First-principles data

crystal  symmetry  case  method  remark  result
the gas-phase dissociation InH(NH2)2 → InH(NH2) + NH2  -  -  PBE0-D3(BJ)//ωB97X-D3(BJ)  not checked against measurements  bond dissociation energy at 0 K 3.04 eV
Al(C2H5)2I adsorbed on Al-terminated Al3Ti(110)  -  -  rev-vdW-DF2  some starts fell apart, so it may be short-lived  smallest bond length between Al of the adsorbate and Ti of the surface 3.00 Å; shortest bond from adsorbate Al to surface Al 3.08 Å; smallest bond length between I of the adsorbate and Al of the surface 2.72 Å; intramolecular Al–C bond length of the adsorbed species 2.02 Å; d_max(C-C) within the adsorbate 1.54 Å; intramolecular Al–I bond length of the adsorbed species 2.99 Å
wurtzite Al0.67Sc0.33N co-doped with Ca (2.08% of cation sites) and Ti (2.08% of cation sites)  -  zero external stress, random alloy modelled by one Al30Sc16TiCaN48 SQS, no domain walls  r2SCAN  the same calculation in r2SCAN+rVV10 missed its lab check  piezoelectric strain coefficient d33 23.3 pm/V; piezoelectric strain coefficient d31 -8.3 pm/V; piezoelectric strain coefficient d15 -2.3 pm/V; d33,f of a substrate-clamped film along the c axis 12.52 pm/V
hydroxylated (-111) surface of monoclinic ZrO2, with 4.5 bridging OH groups per nm²  -  reaction O-H* + Ru(EtCp)2 → O-Ru(EtCp)* + EtCpH (Ru(EtCp)2 = bis(ethylcyclopentadienyl)ruthenium) at a full inhibitor layer of ethanol (bound by EtOH + OH* → C2H5O* + H2O; 4.5 per nm²), less one molecule per cell,, at a gas pressure of 10 Pa, in a 1.33 nm² simulation cell  transition-state theory on rev-vdW-DF2//r2SCAN+rVV10  not checked against measurements; with estimated vibrations  E_a(from adsorbed state, 250 °C) in the Arrhenius rate law 2.30 eV; log10 of the rate constant from the adsorbed state in s⁻¹ at 250 °C -9.7; common logarithm of the rate coefficient for the reverse process (per second) at 250 °C 7.8; −k_B d ln k_des/d(1/T) of the gaseous product at 250 °C 0.93 eV; log10 of the first-order rate constant for desorption of the gaseous product in s⁻¹ at 250 °C 11.0; log10 of the reactive sticking probability at 250 °C -21.9
isolated neutral O–Ta atom pair  -  lowest electronic state found, head-on collision, vs. center-of-mass energy  scalar-relativistic LDA  not checked against measurements; lacks spin-orbit coupling, which matters here  apsis of the collision at 1 eV 1.260 Å; apsis of the collision at 3 eV 1.236 Å; apsis of the collision at 10 eV 1.167 Å; apsis of the collision at 30 eV 1.045 Å; apsis of the collision at 100 eV 0.856 Å
alpha-quartz SiO2  P3221  Mg on Si's site next to a vacancy of O, charge -1, spin 1/2, about C1 symmetry, nucleus: O with 1 Si at 1.56 Å and 1 Mg at 1.84 Å, 3.38 Å from the atom with the most spin  PBEsol on HSE06 geometries  -  isotropic hyperfine interaction with the oxygen-17 nucleus -13.4 MHz; ¹⁷O axial hyperfine parameter b with A∥ = a + 2b -3.50 MHz; ¹⁷O quadrupolar coupling constant C_Q -2.38 MHz; spin-up minus spin-down electron count in the atom's Voronoi cell 0.026 electrons
gas-phase dipolar dissociation e⁻ + Ni(C2H4)(CO)3 → Ni(C2H4)(CO)2⁻ + CO⁺ + e⁻  -  -  r2SCAN-D4//ωB97X-D3(BJ)  not checked against measurements  thermodynamic threshold (T = 0 K) 14.22 eV
gaseous GaMe2(NSi2H6)⁻  -  doublet, anion of: (disilylamido)dimethylgallium  ωB97X-D3(BJ)  -  Hirshfeld charge on Ga 0.15 e; Hirshfeld charge on each CH3 ligand -0.29 e; Hirshfeld charge on the disilylamido ligand -0.57 e; Hirshfeld spin population ρ_spin(Ga) 0.69; Hirshfeld spin population of each methyl group bound to the central atom 0.1; Hirshfeld spin population on the disilylamido ligand 0.11
CH2CHC on CsCl-structured RuSi(110), mixed Ru/Si termination  -  -  rev-vdW-DF2  -  adsorbate net charge from Bader charge analysis -1.06 e; work function change upon adsorption at one adsorbate per 0.97 nm² -0.44 eV; highest harmonic wavenumber of the adsorbate 3111 cm⁻¹
the reaction WO((CH3)3CN)* → W((CH3)3CN)* + O* on W(110)  -  -  harmonic transition-state theory on rev-vdW-DF2  this method missed its lab check on barriers; a bond is so stretched that an adsorbate may be little more than its pieces; a ligand is bound by another atom than usual; the saddle has no imaginary mode on a rigid slab; the barrier may be too low, as DFT didn't follow the whole path  log10 of the reverse rate constant in s⁻¹ at 300 °C, per site at unit coverages 0.9
tetragonal P42/nmc Hf0.5Zr0.5O2 with Ti substituting 6.25% of the cations  -  polar-phase (111) in-plane lattice, ε_∥ = +3%, this phase in its lowest-energy epitaxial orientation, single quasirandom Hf15Zr15Ti2O64 supercell  r2SCAN  not checked against measurements; the tetragonal cell is distorted, and is tetragonal only on average  short lattice constant of the pseudocubic cell 5.095 Å; b_pc (a_pc ≤ b_pc ≤ c_pc) 5.119 Å; longest pseudocubic lattice parameter 5.288 Å
diamond cubic Si  Fd-3m  Ga on Si's site next to a vacancy of Si, net spin 1 μB at charge 0 and 2 μB at charge -1  DD-r2SCAN  the spin is unsure; such values missed their lab check  spectral width of the emission at T = 0 K (e⁻ capture, initial q = 0) 0.12 eV; emission FWHM at 0 K for hole capture in charge state -1 0.09 eV
low-density a-InGaZnO4 model with ρ = 5.53 g·cm⁻³  -  O atom (neighbours Ga at 1.81 Å (which has 4 O), Zn at 1.95 Å (5 O), In at 2.16 Å (5 O); 3.08 Å from the defect) at an O vacancy holding one H (charge +1; as H on metal; the missing O was bonded to 2 In, 1 Ga and 1 Zn; nearest metals Ga at 1.8 Å, In at 2.2 Å, In at 2.6 Å, Zn at 3.6 Å and Zn at 3.7 Å)  HSE06 ΔSCF on r2SCAN geometries  not checked against measurements; a learned potential made the glass; includes a lasting rearrangement of the glass; without the cell's charged background, about 0.2 eV higher per unit of positive charge  ΔBE(O 1s) relative to the O mean in the defect-free film -0.67 eV
surface reaction Ni(CH3C(O)CHC(CH2)O)_ads → Ni_ads + CH3C(O)CHC(CH2)O_ads on Ni/Si-terminated NiSi(111)  -  -  rev-vdW-DF2  -  TS Ni···O distance (bond cleavage) 2.42 Å; magnitude of the TS imaginary frequency with the slab atoms held fixed 70 cm⁻¹; q_Bader(ads) at the TS -1.58 e; ΔZPE‡ (forward) -0.03 eV
Cl atom loss from gaseous GaCl3(CO) to form GaCl2(CO)  -  -  r2SCAN-D4//ωB97X-D3(BJ)  not checked against measurements  bond dissociation energy at 0 K 4.24 eV
isolated neutral Ni–Tl atom pair  -  lowest-lying state found, measured from the free-atom dissociation limit  scalar-relativistic r2SCAN  not checked against measurements; lacks spin-orbit coupling, which matters here  energy relative to the separated atoms at R = 1 Å 185.4 eV; energy relative to the separated atoms at R = 1.1 Å 118.5 eV; energy relative to the separated atoms at R = 1.2 Å 75.77 eV; energy relative to the separated atoms at R = 1.3 Å 48.10 eV; energy relative to the separated atoms at R = 1.4 Å 30.35 eV; energy relative to the separated atoms at R = 1.5 Å 18.61 eV